DFT results

non-crystalline SiO₂ with 4.1 surface OH groups per square nanometer, reaction C6H15Si* + H2O → C6H16OSi + H* at a full inhibitor layer of butyl(dimethylamino)dimethylsilane (bound by SiMe2(nBu)(NMe2) + H* → SiC6H15* + C2H7N; 2.1 per nm²), 1.45 nm² surface unit cell / r2SCAN+rVV10 (remark: one patch of a glass that a learned potential made; the slab has a lower form) / length of the new H-O bond in the product 0.96 angstrom